Computed values

Crystal; Space group; System; Theory; Remark; ¹⁷⁷Hf A-tensor eigenvalue of smallest magnitude [MHz]; ¹⁷⁷Hf A-tensor eigenvalue of intermediate magnitude [MHz]; ¹⁷⁷Hf principal hyperfine coupling constant (largest in magnitude) [MHz]
HfZrO4; Pc; F on O's site next to Ti on Hf's site, polar orthorhombic phase, Hf and Zr in alternate (001) planes, charge 0, spin 1/2, on the O site with 2 Hf and 1 Zr at a mean 2.11 Å, about C1 symmetry, nucleus: Hf with 7 O at 2.02 to 2.29 Å, 3.72 Å from the atom with the most spin; HSE06; "hardly checked against measurements for such a metal; the isotropic part lacks core polarization"; -0.75; -0.82; -1.11
ferroelectric orthorhombic HfO2; -; Ta substitutional on Hf adjacent to a La substitutional on Hf, charge +1, spin 1/2, about C1 symmetry, nucleus: Hf with 7 O at 2.02 to 2.24 Å, 2.09 Å from the atom with the most spin; HSE06; "a lower, rearranged state exists; the electron may be partly the host's own; the isotropic part lacks core polarization"; -23.7; -25.4; -27.3